AuNi2Sn4 (R-3m, rhombohedral) was studied in r2SCAN (remark: not checked against measurements), where its Ni-s fraction of the projected DOS at the Fermi energy equals 1 %, its Ni p contribution to the projected density of states at the Fermi level equals 3 %, its Ni-d fraction of the projected DOS at the Fermi energy equals 32 %, its Au-s fraction of the projected DOS at the Fermi energy equals 3 %, its Au p contribution to the projected density of states at the Fermi level equals 1 % and its Au-d fraction of the projected DOS at the Fermi energy equals 4 %.